With optB88-vdW, we obtain for Cu₃SrO₄ (Pm3̄n) a DOS near E_F (about ±0.4 eV) of 0.424 states/eV per atom.
Calculations on Sn₃S₂Se₄ (C2/m) with r²SCAN+D3(BJ) yield a V/N of 25 Å³/atom.
With SevenNet-l3i5 (machine-learned potential), we obtain for a Sb-for-Te substitution in Cd₂Mg₂S₃Te (P3m1) (1 in 4) a ΔE_sub of 1.2 eV.
With PBEsol+D3(BJ), we obtain for the (010) surface of B4PAs2Sb (Cm) (3.4 Å film) an ionization energy of 5.3 eV.
Calculations on a neutral In vacancy in InCu₂Pd (P4/mmm) (32-atom cell, from the pure elements) with r²SCAN+SOC yield an E_form of 1.6 eV.
With r2SCAN, we obtain for a Ge-for-Ga substitution in GaIrCa₂O₆ (C2/m) (1 in 4) a ΔE_sub of 0.3 eV.
With r2SCAN, we obtain for a Cd-for-Cu substitution (next to 3 Ag, 3 Co and 6 Cu) in CuAg₂Co (P3m1) (8.33% Cd) a largest single-site spin moment (m_max) of 2.077 μB.
Calculations on the (010) surface of YNb2O6 (C2/m) (3.8 Å film) with PBEsol+DMFT yield a largest local d moment surviving at long times in the paramagnet of 0.263 μB, a maximum short-time (τ = 0) d-shell moment of 1.425 μB and a mass enhancement factor of 1.462.
Calculations on MoHfN₂ (P6̄m2) with PET-MAD-S 1.6 (machine-learned potential) yield a ΔE_f of -1.0 eV atom⁻¹.
With HSE06, we obtain for a neutral Ge vacancy (site 4 of 6) in SnGe₁₁ (P4̄m2) (24-atom cell, Ge-rich) (remark: doubtful: it includes the strain energy of another functional's geometry) an E_form of 3.0 eV.
Calculations on the calcium tungstate(010) surface (P2/c) (5.8 Å film) with MACE-MPA-0 (machine-learned potential) yield a surface formation energy of 0.5 J m⁻².
Calculations on an I-for-Se substitution (site 1 of 5) in ZrHf₃S₃Se₅ (P1) (1 in 10) with PBEsol (remark: doubtful) yield a total magnetic moment per cell of 0.000 μB and a largest single-site spin moment (m_max) of 0.000 μB.
With r²SCAN0, we obtain for Zn₄Cd₂Mg₂Te₃Se₅ (Pm) (remark: doubtful: it includes the strain energy of another functional's geometry) an energy relative to the composition-weighted average of MgCdZn₂Te₄ and MgCdZn₂Se₄ in their R3m forms of 36.06 meV per atom.
Calculations on an Y-for-Nb substitution in A15 niobium-germanium (1 in 24) with LDA (remark: doubtful: it includes the strain energy of another functional's geometry) yield a ΔE_sub of 1.0 eV.
Calculations on the (110) surface of HfZr2Zn3 (P4/mmm) (11.6 Å film) with r2SCAN yield a DOS near E_F (about ±0.2 eV) of 0.721 states/eV per atom.
Calculations on the AlY₄Se₂(110) surface (Cmcm) (7.6 Å film) with r2SCAN yield a theoretical band gap of 0.0 eV.
Calculations on Cu2CdSnTe4 (I-42m) with SCAN0 yield a theoretical energy gap between occupied and unoccupied states of 1.299 eV.
With PBEsol, we obtain for the (10-10) surface of Fr2HCl (R-3m) (8.2 Å film) a theoretical band gap of 1.6 eV.
With N12, we obtain for a Rh-for-Si substitution (site 1 of 2) in β-B₃Si (1 in 8) (remark: doubtful: it includes the strain energy of another functional's geometry) a ΔE_sub of 1.5 eV.
Calculations on a Se-for-Al substitution in rock-salt aluminum nitride (1 in 27) with r²SCAN-L yield a total magnetic moment per cell of 1 μB and a largest single-site spin moment (m_max) of 0.404 μB.
With MACE-MPA-0 (machine-learned potential), we obtain for a Si-for-As substitution (site 1 of 2) in Al₃In₂PAs₄ (I4̄m2) (1 in 12) a ΔE_sub of 1.4 eV.
Calculations on Al₂InYN₄ (I4̄) with r²SCAN+SOC yield a theoretical largest gap near E_F of 2.251 eV and a theoretical energy gap between occupied and unoccupied states of 2.251 eV.
Calculations on a thin film exposing the (100) face of VGeSb (about 7 Å thick (on the ordered crystal's own axes), with Ta for the outermost V) with LDA yield a DOS near E_F (about ±0.2 eV) of 0.823 states/eV per atom.
With HSE06, we obtain for Na₂FrP (Pmmn) a ΔE_f of -0.3 eV atom⁻¹.